DFT results

Calculations on Be3CdZn2Se6 (space group P3m1) with r2SCAN yield an enthalpy of formation of -0.80 eV per atom.
With WC, we obtain for CaLuSeS (space group R3m) an electronic DOS in a window of about ±0.2 eV centered on the Fermi energy of 0.334 states/eV per atom and a ⟨vF⟩ of 6.475 10⁵ m/s.